First-principles data

PBE0-D3(BJ)//ωB97X-D3(BJ) run on the gas-phase dissociative electron attachment e⁻ + RuFCl3 → RuFCl2 + Cl⁻ (remark: not checked against measurements; a ground state's spin is unsure) finished: thermochemical threshold energy at 0 K = -1.22 eV
PBE0-D3(BJ)//ωB97X-D3(BJ) run on the gas-phase dissociative electron attachment e⁻ + MoOCl4 → MoCl4⁻ + O (remark: not checked against measurements) finished: thermochemical threshold energy at 0 K = 1.75 eV
B2GP-PLYP-D3(BJ)//ωB97X-D3(BJ) run on dissociative electron attachment to gas-phase Al(allyl) yielding allyl⁻ and Al (remark: not checked against measurements) finished: thermochemical threshold energy at 0 K = 2.16 eV
ωB97M-V//ωB97X-D3(BJ) run on gas-phase dissociative ionization e⁻ + AlCl2(NMe2) → AlCl(NMe2)⁺ + Cl + 2 e⁻ (remark: not checked against measurements) finished: thermochemical threshold energy at 0 K = 12.18 eV
ωB97M-V//ωB97X-D3(BJ) run on gas-phase dissociative electron attachment e⁻ + InMe3(NH3) → InMe3⁻ + NH3 (remark: not checked against measurements) finished: thermochemical threshold energy at 0 K = 0.42 eV
CCSD(T)//ωB97X-D3(BJ) run on dissociative electron attachment to gas-phase C2F5CN forming CN⁻ and C2F5, parent molecule: pentafluoropropionitrile (remark: not checked against measurements) finished: thermochemical threshold energy at 0 K = 0.87 eV
r2SCAN-D4//ωB97X-D3(BJ) run on dissociative electron attachment to gas-phase SiH2(NCO) forming NCO⁻ and SiH2 (remark: not checked against measurements) finished: thermochemical threshold energy at 0 K = 0.90 eV
ωB97M-V//ωB97X-D3(BJ) run on gas-phase ion-pair formation e⁻ + SnCl3(OEt) → SnCl2(OEt)⁺ + Cl⁻ + e⁻ (remark: not checked against measurements) finished: thermochemical threshold energy at 0 K = 8.22 eV
CCSD(T)//ωB97X-D3(BJ) run on the gas-phase dissociative electron attachment e⁻ + HfCpCl2 → HfCl2⁻ + Cp (remark: not checked against measurements) finished: thermochemical threshold energy at 0 K = 3.29 eV
CCSD(T)//ωB97X-D3(BJ) run on dissociation of an isolated CuHCl molecule into CuCl and H⁻ upon capture of a free electron (remark: not checked against measurements) finished: thermochemical threshold energy at 0 K = 0.66 eV
B2GP-PLYP-D3(BJ)//ωB97X-D3(BJ) run on gas-phase dissociative ionization e⁻ + Se(NHMe)2 → Se(NHMe)⁺ + NHMe + 2 e⁻ (remark: not checked against measurements) finished: thermochemical threshold energy at 0 K = 10.08 eV
ωB97M-V//ωB97X-D3(BJ) run on gas-phase dissociative ionization e⁻ + RuMe(CO)2 → RuMe(CO)⁺ + CO + 2 e⁻ (remark: not checked against measurements) finished: thermochemical threshold energy at 0 K = 8.94 eV
CCSD(T)//ωB97X-D3(BJ) run on EI fragmentation pathway RhS + e⁻ → Rh⁺ + S + 2e⁻ (gas phase) (remark: not checked against measurements; a large triples correction; an atom's spin-orbit lowering may be too small) finished: thermochemical threshold energy at 0 K = 10.99 eV
PBE0-D3(BJ)//ωB97X-D3(BJ) run on gas-phase ion-pair formation e⁻ + HfCl3(Me-amd) → HfCl2(Me-amd)⁺ + Cl⁻ + e⁻, Me-amd: N,N'-dimethylacetamidinato (remark: not checked against measurements) finished: thermochemical threshold energy at 0 K = 7.04 eV
ωB97M-V//ωB97X-D3(BJ) run on the gas-phase ion-pair formation e⁻ + BH(NMe3) → BH⁻ + NMe3⁺ + e⁻ (remark: not checked against measurements; a ground state's spin is unsure) finished: thermochemical threshold energy at 0 K = 8.64 eV
r2SCAN-D4//ωB97X-D3(BJ) run on the gas-phase ion-pair formation e⁻ + PH(tBu) → P(tBu)⁺ (rearranged) + H⁻ + e⁻ (remark: not checked against measurements) finished: thermochemical threshold energy at 0 K = 9.50 eV